A substitutional Fe atom in Si (charge -1, spin 5/2, about Td symmetry, nucleus: Fe with 4 Si at 2.39 Å, part of the defect and with the most spin) was studied in HSE06 (remark: transition-metal guests' couplings missed their lab check; the orbital term is left out, and may be large), where its isotropic ⁵⁷Fe hyperfine coupling constant A_iso equals -6.34 MHz and its ⁵⁷Fe dipolar hyperfine parameter A_dip (A∥ = A_iso + 2A_dip) equals 0.00 MHz.